LAK on r²SCAN geometries run on low-density amorphous structure of InGaZnO4 at 5.24 grams per cubic centimetre, O atom (bonded to 1 In, 1 Ga and 1 Zn; 3.92 Å from the defect) at interstitial H (charge -1; as H on metal; nearest metals Zn at 1.8 Å, In at 1.9 Å, In at 2.8 Å, Ga at 2.8 Å and In at 3.1 Å) (remark: such values missed their lab check; a learned potential made the glass; usually not the lowest form at this charge; the sign means little, as η is near 1) finished: ¹⁷O quadrupole coupling C_Q (eQV_zz/h) = 4.16 MHz